DFT results

Q: What does HSE06 give for a Te_O center in monoclinic zirconium oxide (charge -1, spin 1/2, on the O site with 3 Zr at a mean 2.09 Å, about C1 symmetry, nucleus: O with 4 Zr at 2.11 to 2.28 Å, 2.11 Å from the atom with the most spin)?
A: The Fermi contact hyperfine coupling a_iso of ¹⁷O is 2.00 MHz, the axial component of the ¹⁷O hyperfine tensor, (A∥ − A_iso)/2 is -6.55 MHz, the ¹⁷O NQCC is -0.54 MHz, the electric field gradient asymmetry parameter is 0.39, the spin-up minus spin-down electron count in the atom's Voronoi cell is 0.069 electrons and the atomic p spin population ρ_p (PAW sphere) is 0.013 electrons.

Task: estimate the DD-PBE0 on HSE06 geometries result for a Ti_Hf-Hᵢ pair in o-hafnium dioxide (No. 29) (charge -2, spin 1/2, about C1 symmetry, nucleus: O with 1 Ti at 2.12 Å and 3 Hf at 2.13 to 2.23 Å, 2.12 Å from the atom with the most spin) (remark: the electron may be partly the host's own).
Answer: Fermi contact hyperfine coupling a_iso of ¹⁷O 2.83 MHz, axial component of the ¹⁷O hyperfine tensor, (A∥ − A_iso)/2 -1.82 MHz, ¹⁷O NQCC -0.96 MHz and spin-up minus spin-down electron count in the atom's Voronoi cell 0.014 electrons

Task: estimate the DD-PBE0 on HSE06 geometries result for Si on Al's site next to Si on Al's site in θ-Al2O3 (C2/m) (charge +1, spin 1/2, on the Al site with 4 O at a mean 1.77 Å and the Al site with 4 O at a mean 1.77 Å, about Cs symmetry, nucleus: O with 3 Al at 1.75 to 1.86 Å, 3.1 Å from the atom with the most spin) (remark: this charge is never the stable one).
Answer: Fermi contact hyperfine coupling a_iso of ¹⁷O -22.1 MHz, axial component of the ¹⁷O hyperfine tensor, (A∥ − A_iso)/2 -3.47 MHz, ¹⁷O NQCC 3.35 MHz and spin-up minus spin-down electron count in the atom's Voronoi cell 0.039 electrons

Q: What does PBEsol on HSE06 geometries give for Y on Hf's site next to interstitial H in HfZrO4 (Pc) (polar orthorhombic phase, Hf and Zr in alternate (001) planes, charge -1, spin 1/2, about C1 symmetry, nucleus: O with 2 Zr at 2.11 to 2.30 Å and 2 Hf at 2.13 to 2.20 Å, 2.3 Å from the atom with the most spin) (remark: this charge is never the stable one)?
A: The Fermi contact hyperfine coupling a_iso of ¹⁷O is -5.62 MHz, the axial component of the ¹⁷O hyperfine tensor, (A∥ − A_iso)/2 is -2.93 MHz, the ¹⁷O NQCC is -1.17 MHz and the spin-up minus spin-down electron count in the atom's Voronoi cell is 0.030 electrons.